First-principles data

1. TiAsCl in P3m1, +0.5% equibiaxial strain in (0001): PBE+D3(BJ) (remark: without LO-TO splitting) highest-frequency Γ mode without LO–TO splitting 318 cm^-1
2. PtPdGe in I-4m2: PET-OMat-S (machine-learned potential) Voigt–Reuss–Hill shear modulus 38.89 GPa, E_VRH 107.7 GPa, single-crystal elastic constant C11 194.7 GPa, single-crystal elastic constant C12 148.8 GPa, single-crystal elastic constant C13 136.1 GPa, single-crystal elastic constant C33 172.2 GPa